Calculated properties

With DFT-r2SCAN, we obtain for Ca₄PtO₆ [R3̄c] an energy of formation of -2.6 eV/atom. With DFT-HSE06, we obtain for HgAl2S4 [Fd-3m] a calculated least direct gap of 2.37 eV. With RPBE, we obtain for the (001) surface of TaPt5Si [P4/mmm] an adsorption energy of H by RPBE of -0.46 eV. Calculations on SrPdAs [P6₃/mmc] with DFT-r2SCAN yield an energy of formation of -1.1 eV/atom. With VASP (PBEsol), we obtain for GaAs doped to 10^17.3 cm⁻³ with magnesium, grown at 1000 °C in 10^−4 bar of hydrogen with the anion chemical potential a fraction 0.37 of the way from the anion-poor to the anion-rich limit, and subsequently annealed at 600 °C a log10 of the holes per cm³ of 17.38, a log10 of the compensating charge per cm³ of 14.24 and a supersaturation of -0.912 eV. Calculations on Y3Si5 on Si, doped to 3 × 10²⁰ cm⁻³ with PBEsol interface lineup with HSE06 bulk band edges including spin-orbit coupling yield an electron barrier of 0.363 eV. Calculations on YAc3 [Pm-3m] with DFT-PBE yield an energy of formation of 0.0 eV/atom. With vdW-DF3-opt2, we obtain for BiICl2 [P-1] an energy above competing phases of 17 meV/atom.